Formula & System & Method & Remark & Result \\
\hline
α-quartz SiO$_2$ & S$_{\mathrm{O}}$-Na$_{\mathrm{i}}$ complex, charge 0, spin 1/2, about C1 symmetry, nucleus: O with 2 Si at 1.59 to 1.69 Å, 1.69 Å from the atom with the most spin & HSE06 & - & a$_{iso}$(¹⁷O) -155 MHz; anisotropic ¹⁷O hyperfine coupling constant b (A∥ = a + 2b) -11.8 MHz; ¹⁷O C$_Q$ -5.04 MHz; quadrupolar asymmetry parameter η$_Q$ 0.24; Voronoi spin population of the atom 0.092 electrons; spin-up minus spin-down s occupation in the atom's PAW sphere 0.017 electrons \\
substitutional Pt on the Ni site in amorphous Ni$_{60}$Nb$_{40}$ & unweighted average over sites & RPBE on r2SCAN geometries & not checked against measurements; a learned potential made the glass; only 2 sites gave a value; sites were chosen for an easy hop of the host's atom & binding energy of the solute–V_Ni pair at neighbouring sites (positive = bound) 0.18 eV; activation barrier for a jump into an adjacent vacant Ni site 0.27 eV \\